| compound | space group | functional | average volume per atom [Å³/atom] |
|---|---|---|---|
| AlLaPd | P6̄m2, No. 187 | AM05 | 22.7 |